{"compound": "Co(CH2CHCH)(CO)3* on Co/Si-terminated CoSi(100) precovered with 3.8 CO/nm²", "system": "A = 1.56 nm²", "method": "rev-vdW-DF2", "longest C-O bond length in the adsorbate [Å]": 1.18}
{"compound": "Al(acac)(CH3) adsorbed on Al-terminated θ-CuAl2(001)", "system": "acac: acetylacetonate", "method": "rev-vdW-DF2", "longest C-O bond length in the adsorbate [Å]": 1.50}
{"compound": "Co(CH3C(O)CHC(CH2)O)(acac)2 adsorbed on Si-terminated CoSi2(111)", "system": "acac: acetylacetonate", "method": "rev-vdW-DF2", "remark": "some starts fell apart, so it may be short-lived", "longest C-O bond length in the adsorbate [Å]": 1.36}
{"compound": "Ru(C2H4)Cl(CO)3 adsorbed on the Ru (0001) facet", "method": "rev-vdW-DF2", "remark": "a ligand is bound by another atom than usual; some starts fell apart, so it may be short-lived", "longest C-O bond length in the adsorbate [Å]": 1.24, "internal Ru-O bond length of the adsorbate [Å]": 2.33, "internal Ru-Cl bond length of the adsorbate [Å]": 2.57}